Computed values

| Crystal | Space group | Case | Functional | DOS near E_F (about ±0.2 eV) [states/eV per atom] |
|---|---|---|---|---|
| PbGeSe2 | P-6m2 | on the lattice of CdGeSe2 | rVV10 | 0.433 |
| Pt2Pd2GeSi3 | Pm | - | optB86b-vdW | 0.246 |